Calculated properties

gas-phase abstraction reaction of SiBr4 with SiH3 to give SiBr3 and SiH3Br by PW6B95-D3(BJ)//ωB97X-D3(BJ) (remark: the same calculation in ωB97M-V missed its lab check on activation energies) → doublet TS enthalpy relative to isolated reactants (T = 298 K) 18.1 kJ/mol
the gas-phase reaction ZrCl3(NHiPr) → ZrHCl3 + HN=CMe2 by PBE0-D3(BJ) (remark: not checked against measurements; the saddle lies below the separated products) → Δ‡H at 298 K (one step) 149.8 kJ/mol, entropy of activation at 298 K and 1 bar (one step) -8 J/(mol K)